Computed values

- indium gallium zinc oxide, O recoil, layered, Ga/Zn-ordered structure, axes b < a < c, bonded to 3 In and 1 Zn, 182-atom cell at 0 K, kicked about 3° off [100], 60° from pointing at a bonded neighbour, on a line that passes 0.9 Å from the In atom 3.9 Å ahead, one trajectory after a recoil of 14.3 eV: r²SCAN molecular dynamics PKA displacement at t = 28.7 fs 2.73 angstrom, PKA displacement at t = 42.06 fs 3.26 angstrom, PKA displacement at t = 61.83 fs 3.68 angstrom, PKA displacement at t = 95.12 fs 4.25 angstrom, PKA displacement at t = 140.12 fs 4.00 angstrom, PKA displacement at t = 207.62 fs 3.84 angstrom